DFT results

formula	space group	method	result	experimental value
Ce2NiBi4	P-4m2	r2SCAN+rVV10	nearest neighbours (Ni–Bi) 2.60 Å; nearest neighbours (Ce–Ni) 3.13 Å; nearest neighbours (Bi–Bi) 3.19 Å	-
Ru$_2$ZnSi	#63	r2SCAN	permittivity at 633 nm (ε1) -1.3; permittivity at 633 nm (ε2) 25	-
K$_5$FeO$_4$	#61	HSE06	calculated least direct gap 3.37 eV	-
Y$_2$In$_3$SnTe$_6$	#12	r2SCAN+rVV10	resistivity times mean free path along worst axis 74.1 ×10⁻¹⁶ Ω m²	-
Ca2LaInO	P4/mmm	r2SCAN	sunlight absorbed by an opaque piece 55 %; daylight through a 10 nm film 32 %; width of hyperbolic range 0.00 eV; mean interband ε2 from 800 to 2500 nm 16	-
Ca2PtSi2	C2/m	r2SCAN	mean Bader charge (Ca) 1.36 e; mean Bader charge (Pt) -1.80 e; mean Bader charge (Si) -0.46 e	-
NiCr5S8	P2/m	r2SCAN	nearest neighbours (Cr–S) 2.34 Å; nearest neighbours (Ni–S) 2.40 Å	-
Co$_2$(SO$_4$)$_3$	#167	r2SCAN+U shifted to the HSE06 gap	refractive index at 589 nm (across c) 2.47; refractive index at 589 nm (along c) 2.27	-
MgSn$_2$	#141	r2SCAN	nearest neighbours (Mg–Sn) 3.13 Å	-
Rh$_2$TiGa	#139	r2SCAN	mean Bader basin volume (Rh) 17.5 Å³; mean Bader basin volume (Ti) 9.0 Å³; mean Bader basin volume (Ga) 12.1 Å³	-
La$_2$Y$_2$In	#166	r2SCAN	unscreened plasma energy of free electrons 2.79 eV; least unscreened plasma energy over polarisations 2.13 eV; lowest plasmon 11.12 eV; plasmonic quality −ε1/ε2 at 633 nm 0.24; sunlight absorbed by an opaque piece 39 %; daylight through a 10 nm film 20 %	-
KTlPu$_2$Cl$_8$	#10	HSE06	calculated least direct gap 3.05 eV	-
La$_3$PtTe$_2$	#139	r2SCAN+rVV10	magnetisation 0.012 T; spin polarisation at Fermi level 6 %	-
BaSr$_2$Mn$_2$Si$_4$O$_{14}$	#5	r2SCAN+U shifted to the HSE06 gap	refractive index at long wavelengths 1.76; electronic permittivity 3.09; refractive index at 589 nm 1.78; birefringence at long wavelengths 0.066; birefringence at 589 nm 0.078; Abbe number 38	refractive index 1.792 (taikanite, at 589 nm, middle principal value)
YIrAsO	#129	r2SCAN	reflectance (450 nm) 39 %; reflectance (550 nm) 35 %; reflectance (633 nm) 32 %; reflectance (650 nm) 32 %	-
Li3SbS4	Pmn21	r2SCAN+SOC	valence spin splitting 0.00 meV; conduction spin splitting 0.00 meV	-